Computed values

Within a tunnelling model on HSE06+SOC, Ga substituting for Ge in plane 4 (site 4, 2 Ge and 2 Si neighbors) at the a-Ti0.50(Si,Ge)0.50/Si0.5Ge0.5 interface, sample 1 is found to have a log10 of the specific contact resistance in Ω cm² of -9.31. a Σ5(310) grain boundary in Mo with its tight atom taken out, in a 3-fold cell was studied in r2SCAN (our DFT code, on a learned potential's structure), where its resistance-area product equals 0.907 fΩ m². Sb hopping along O-Si⁴⁺-O in amorphous SiO2 with an oxygen vacancy (around 105: Si-O-Si 144° and 167°) was studied in HSE06 (VASP, on relaxed structures, arrangements: 3, force limit: 0.02), where its net energy change on hopping equals -0.630 eV. sample 6 of the Si/amorphous Ti0.50Si0.50 junction with Si replaced by Ga at site 5 of the film (neighbour shell of 6 Ti and 2 Si) was studied in HSE06+SOC, where its dopant segregation energy referenced to the bulk equals -0.63 eV and its change in electron barrier height (ΔΦ_B,n) equals 0.013 eV. the C-segregated Σ5(310) boundary in Mo (interstitial position 1) was studied in r2SCAN (our DFT code, on a learned potential's structure, lead ang: 30, mesh ang: 28, transmission mesh ang: 130), where its resistance-area product equals 1.685 fΩ m². B hopping along Si³⁺-Si³⁺-Se(for O) at a thick Si(001)/SiO2 interface, model G (entry 3: Si-Si 2.28 Å, Si-O-Si 126°) was studied in HSE06 (VASP, on relaxed structures, arrangements: 3), where its net energy change on hopping equals 0.870 eV. Si hopping along O-Si⁴⁺-O in amorphous SiO2, model A (around 21: Si-O-Si 125° and 130°) was studied in HSE06 (VASP, on a learned potential's structure, mesh: 2), where its net energy change on hopping equals 0.400 eV. Within r2SCAN (our DFT code, on a learned potential's structure), the oxygen-decorated Σ17(530) boundary in copper (second structure, solute inserted in cavity 1) is found to have a resistance-area product of 0.502 fΩ m². C migration along Si²⁺–O–Si⁴⁺ at a rough Si(001)/SiO2 interface (across 26, Si–O–Si bond angle 159°) was studied in HSE06, where its ΔE_f referenced to the same atom in the Si crystal equals 4.07 eV, its net energy change on hopping equals 0.340 eV and its energy barrier for the hop equals 0.34 eV. Within r2SCAN (our DFT code, free layers: 2, k points: 12, layers: 4), O2/Rh(111) (strain ε = -2%, θ_O = 1/4 ML) is found to have a ΔE‡(O2 dissociation) of 0.00 eV, an adsorption energy of dissociatively adsorbed O2 of -2.80 eV and a Φ before O2 adsorption of 5.82 eV. Within the mean of r2SCAN and BEEF-vdW, O_ads on Ni(111) covered with one monolayer of Co (strain = +1.5%) is found to have an adsorption energy of oxygen at a coverage of 1/4 ML of -2.73 eV and a ΔE_swap of the top two layers with O adsorbed of 0.057 eV per atom. the insertion of GaF into H3CH2Si-OH was studied in CCSD(T) at the basis limit, where its energy barrier of the insertion reaction equals 145.44 kJ mol⁻¹ and its net energy change from reactants to products equals 35.39 kJ mol⁻¹.